Calculated properties

PET-OMAD-S (machine-learned potential) run on Sr2PtZn in P4/mmm finished: minimum optical phonon frequency ω_min at the Γ point (imaginary modes negative) = 66.57 cm⁻¹
DFT-LDA run on Ti3Sn in I4/mmm finished: calculated bandgap = 0.00 eV
DFT (PBEsol) run on zinc-blende beryllium monosulfide, external pressure of 1.5 GPa finished: mean high-frequency relative permittivity = 5.411, mean long-wavelength refractive index = 2.326, optical birefringence (extraordinary minus ordinary) = 0.000
DFT (PBEsol) run on CdNiOS in P4/nmm finished: volume = 14.9 Å3/atom